(11-20) face of 4H-SiC, initially bare, after uptake of 14.9 H per square nanometre, in-plane supercell area: 1.07 nm2
functional: RPBE//r2SCAN+rVV10
remark: r2SCAN+rVV10 missed its lab check on level shifts
vacuum level shift relative to the unmodified surface, referenced to the electrostatic potential deep in the slab: -0.87 eV

amorphous Ga-Zn mixed oxide with a molar Ga-to-Zn ratio of 5:1, Ga atom (bonded to 4 O; 3.97 Å from the defect) at an O vacancy holding one H (charge +1; as H on metal; the missing O was bonded to 3 Ga and 1 Zn; nearest metals Ga at 1.7 Å, Ga at 2.1 Å, Ga at 2.3 Å, Zn at 2.8 Å and Ga at 3.5 Å)
functional: LAK on r2SCAN geometries
remark: such values missed their lab check; a learned potential made the glass
C_Q(⁷¹Ga): 21.2 MHz

CH2CHCH2 loss from Ir(CH2CHCH2)3* to give Ir(CH2CHCH2)2* and CH2CHCH2* on Ir(211) with a pre-existing adlayer of 2.2 CH2CHCH2 per nm², periodic surface cell of 1.82 square nanometres
functional: harmonic transition-state theory on r2SCAN+rVV10//rev-vdW-DF2
remark: the same calculation in rev-vdW-DF2 missed its lab check on clean surfaces' barriers; may be too fast, as any rise to the separated fragments isn't counted
log₁₀ of the forward rate constant kf (s⁻¹) at 200 °C: 7.2
log₁₀ of the forward rate constant kf (s⁻¹) at 300 °C: 8.2
log₁₀ of the forward rate constant kf (s⁻¹) at 400 °C: 9.0
common logarithm of the reaction probability per surface collision from the gas phase at 300 °C, layer blocking not included: 0.0

bare (110)-oriented tungsten surface, N atom (bonded to 2 C and Ti, and to W of the surface; one of 3 alike) of intact adsorbed Ti(NMe2)4, at a coverage of 0.88/nm²
functional: RPBE ΔSCF on r2SCAN+rVV10 geometries
remark: not checked against measurements; at best metastable, as a reacted form is lower
N 1s binding energy shift with respect to N bound to 2 C and one Ti in gas-phase TDMAT (work function of the adsorbate-free surface added): 0.58 eV

baddeleyite (zirconium oxide), Ir on the Zr site (IrZr), spin magnetic moments of 1 and 0 μB in charge states -2 and -3, respectively
functional: DD-r2SCAN
remark: one charge is never the lowest (negative U); the host also self-traps holes; such values missed their lab check
vertical emission energy for radiative hole capture at charge state -3: 3.51 eV
E_opt (vertical), hole photoionization to the valence band from charge -2: 5.37 eV

non-crystalline In–Ga–Zn oxide with [In]:[Ga]:[Zn] = 1:4:1, O atom (neighbours Ga at 1.95 Å (which has 5 O), Ga at 2.10 Å (5 O), In at 2.14 Å (5 O), In at 2.17 Å (6 O); 2.45 Å from the defect) at an O vacancy (charge 0; the missing O was bonded to 1 In, 2 Ga and 1 Zn; nearest metals Ga at 1.5 Å, Zn at 1.7 Å, Ga at 2.3 Å, In at 2.3 Å and Ga at 3.5 Å), spectral broadening 1 eV, measured ZnO peak used as the energy calibration standard
functional: r2SCAN with a full core hole
remark: not checked against measurements; a learned potential made the glass
oxygen K-edge photoabsorption cross section at peak 1 of 4: 1.16 Mb
cross section at the 2nd of 4 maxima in the O K-edge NEXAFS: 0.64 Mb
absolute height of the 3rd of 4 oxygen K-edge absorption peaks: 0.77 Mb
oxygen K-edge X-ray absorption cross section at peak 4 of 4: 0.46 Mb

monoclinic (P21/c) ZrO2 with Ge on 3.12% of the cation sites and Ce on 3.12% of the cation sites, stress-free, one quasi-random Zr30GeCeO64 cell
functional: r²SCAN
orientationally averaged static dielectric constant, clamped cell: 20.6
smallest principal component of the clamped static dielectric tensor: 17.5
intermediate principal low-frequency dielectric constant at constant strain, ionic plus electronic: 21.1
maximum principal static dielectric constant, strain-clamped: 23.3

the aqueous cleavage of the Si-Si bond of Si(SiH3)(OH)2-SiH3 (a cluster model of silicon) by HF2⁻, 4 further explicit waters, etchant at 1 mol/L, associative path
functional: LC-ωPBE-D3(BJ)/SMD//B3LYP-D4
remark: this method missed its lab check; in ωB97M-V/SMD it lies below a neighboring minimum, so is no barrier from that side
Gibbs free energy of the fourth transition state (3 H transfers) relative to the separated reactants at 25 °C: 44.9 kJ/mol

antipolar orthorhombic (Pbca) HfO2 with Cr on 12.5% of the cation sites and compensating vacancies on 3.12% of the O sites, stress-free, one quasi-random Hf28Cr4O62 cell
functional: HSE06 on r2SCAN+rVV10 geometries
remark: not checked against measurements
energy above the polar orthorhombic phase (Pca2_1): -3.9 meV per formula unit

non-crystalline In–Ga–Zn oxide with [In]:[Ga]:[Zn] = 3:2:1, O atom (bonded to 1 In, 1 Ga and 1 Zn; 3.18 Å from the defect) at interstitial H (charge -1; as a hydroxyl; nearest metals Ga at 2.6 Å, In at 2.7 Å, In at 2.8 Å, In at 3.0 Å and In at 3.4 Å)
functional: HSE06 on r2SCAN geometries
remark: such values missed their lab check; a learned potential made the glass; it may ionize in a larger cell; metals trap two of the electrons, and in HSE06 such forms are almost never as stable as charge +1
NQCC C_Q for ¹⁷O: 5.03 MHz

the reaction CH2C(O)O* → CHC(O)O* + H* on Rh(100)
functional: harmonic transition-state theory on rev-vdW-DF2
remark: this method missed its lab check on barriers
log₁₀ of the forward rate constant kf (s⁻¹) at 200 °C: 6.8
log₁₀ of the forward rate constant kf (s⁻¹) at 300 °C: 8.0
log₁₀ of the forward rate constant kf (s⁻¹) at 400 °C: 8.9
lg(k_rev/s⁻¹) at 300 °C, site-normalised, unit coverages: 7.6

hydroxyl-covered (0001) face of alpha-Al2O3 bearing 15.3 bridged OH groups per square nanometre, surface O atom (bonded to H and 2 Al, and to Al of the adsorbate; level with the adsorbate-free surface's top heavy atom; one of 2 alike) beside the adsorbed product of the step O-H* + Al(OiPr)3 → O-Al(OiPr)2* + iPrOH, at a coverage of 0.73/nm²
functional: r2SCAN ΔSCF on r2SCAN+rVV10 geometries
remark: its lab check passed, but had no case like this; the product may have lower forms
O 1s core-level binding energy (CLBE, from the surface's pre-adsorption vacuum level, aligned to one measured peak): 536.31 eV
EB(O 1s) − EB(substrate O 1s): 2.07 eV
initial-state contribution to the O 1s core-level shift relative to the substrate peak: 1.45 eV
final-state (screening) contribution to the O 1s binding energy shift from the substrate line: 0.62 eV